Simulation summary

rhombohedral Na6LiSc14As7S14 (space group R-3), (11-26)-oriented surface; r2SCAN; IP 4.44 eV
hexagonal CrB4O6N (space group P6_3mc); r2SCAN+U; maximum local moment m_max 2.40 Bohr magnetons; saturation magnetisation μ_0M_s 0.00 T; energetic preference for ferromagnetism over the lowest-lying alternative ordering -7 meV per magnetic atom
monoclinic La2CuScO6 (space group P2_1/c); r2SCAN+U with independent particles and r2SCAN+U's gap, where absorption reaches 1 per μm (remark: by direct transitions alone, 0.07 eV above the indirect gap); photon energy at α = 1 × 10⁴ cm⁻¹ 1.58 eV
cubic HfTa3Nb4 (space group Im-3m), spin-orbit: if heavy; Eliashberg theory (on r2SCAN's linear response, with PBEsol's spin-orbit correction); ξ_clean 15 nm; spread of the SC gap Δ(k) over the FS (r2SCAN, incl. any SOC correction) 18 %; product λ⟨ω²⟩ of EPC constant and mean square phonon frequency in r2SCAN, with any SOC correction 288 meV²
trigonal LiCr(TeO3)2 (space group P3); derived from displacements and Berry phases for the dielectric response (r2SCAN+U); mean polar phonon frequency 273 cm-1
trigonal ScAlTeO6 (space group P-31c); HSE06; theoretical smallest valence-to-conduction band separation at the same k-point 5.40 eV; theoretical SOC-corrected band gap 5.30 eV
rhombohedral Cs4Zn7Sn6Sb10 (space group R3c); HSE06; theoretical smallest valence-to-conduction band separation at the same k-point 1.03 eV; theoretical SOC-corrected band gap 0.62 eV; crystal density 5.69 g/cm³; energy above the lowest-energy combination of other phases -14 meV/atom
trigonal PoTe2 (space group P-3m1); r2SCAN+rVV10 (remark: with spin-orbit coupling); energy above the lowest-energy combination of other phases 59 meV/atom